Computed values

## trigonal Mg5Pd5Sb in P3m1, spin-orbit: if heavy
the bands' velocities (r²SCAN, with PBEsol's spin-orbit correction) results
r2SCAN plasma frequency: 4.70 eV

## hexagonal BiHf4S3 in P-6m2, spin-orbit: if heavy
the bands' velocities (r²SCAN, with PBEsol's spin-orbit correction) results
r2SCAN plasma frequency: 2.76 eV

## LaSiSb in Cmcm, spin-orbit: if heavy
the bands' velocities (r²SCAN, with PBEsol's spin-orbit correction) results
r2SCAN plasma frequency: 4.55 eV

## YThH4 in P4/mmm, spin-orbit: if heavy
the bands' velocities (r²SCAN, with PBEsol's spin-orbit correction) results
r2SCAN plasma frequency: 3.80 eV

## trigonal CoNi3Be5 in P3m1
r2SCAN meta-GGA results
r2SCAN plasma frequency: 5.00 eV
line resistivity at 8 nm linewidth and 300 K (square cross-section, r2SCAN): 15.3 micro-ohm cm
Ziman resistivity ρ_e-ph at T = 77 K (r²SCAN): 0.73 micro-ohm cm
Drude momentum relaxation time at T = 300 K calculated with r²SCAN: 23.7 fs
temperature coefficient of resistivity (TCR) due to electron-phonon scattering at 300 K: 0.434 % per K
resistivity ratio of the least conductive to the most conductive direction at the r2SCAN level: 2.88

## hexagonal Rh3Sn2Ge in P-62m, spin-orbit: if heavy
the bands' velocities (r²SCAN, with PBEsol's spin-orbit correction) results
r2SCAN plasma frequency: 5.43 eV

## kotulskite (PdTe)
the bands' velocities (r²SCAN, with PBEsol's spin-orbit correction) results
r2SCAN plasma frequency: 5.31 eV

## tetragonal TaSiAs in P4/nmm, spin-orbit: if heavy
the bands' velocities (r²SCAN, with PBEsol's spin-orbit correction) results
r2SCAN plasma frequency: 2.22 eV

## tetragonal CoNiBe2 in P4/mmm
r2SCAN meta-GGA results
r2SCAN plasma frequency: 5.53 eV
line resistivity at 8 nm linewidth and 300 K (square cross-section, r2SCAN): 16.5 micro-ohm cm
Ziman resistivity ρ_e-ph at T = 77 K (r²SCAN): 0.53 micro-ohm cm
Drude momentum relaxation time at T = 300 K calculated with r²SCAN: 24.6 fs
r2SCAN relative temperature coefficient of the electron-phonon resistivity, d(ln ρ)/dT, at 300 K: 0.427 % per K
resistivity ratio of the least conductive to the most conductive direction at the r2SCAN level: 1.20

## tetragonal Ti4RuOs3 in P4/mmm
the bands' velocities (r²SCAN, with PBEsol's spin-orbit correction) results
r2SCAN plasma frequency: 3.33 eV

## monoclinic Pm5Ni2 in C2/c
r2SCAN meta-GGA results
r2SCAN plasma frequency: 1.99 eV
line resistivity at 8 nm linewidth and 300 K (square cross-section, r2SCAN): 267.0 micro-ohm cm
phonon-limited electrical resistivity at 77 K from the Ziman formula: 54.79 micro-ohm cm
Drude momentum relaxation time at T = 300 K calculated with r²SCAN: 5.0 fs
r2SCAN relative temperature coefficient of the electron-phonon resistivity, d(ln ρ)/dT, at 300 K: 0.341 % per K
resistivity ratio of the least conductive to the most conductive direction at the r2SCAN level: 1.10

## orthorhombic Ba2Au3Ga5 in Ibam
r2SCAN meta-GGA results
r2SCAN plasma frequency: 3.66 eV
line resistivity at 8 nm linewidth and 300 K (square cross-section, r2SCAN): 60.5 micro-ohm cm
Ziman resistivity ρ_e-ph at T = 77 K (r²SCAN): 12.72 micro-ohm cm
Drude momentum relaxation time at T = 300 K calculated with r²SCAN: 6.2 fs
r2SCAN relative temperature coefficient of the electron-phonon resistivity, d(ln ρ)/dT, at 300 K: 0.343 % per K
resistivity ratio of the least conductive to the most conductive direction at the r2SCAN level: 1.65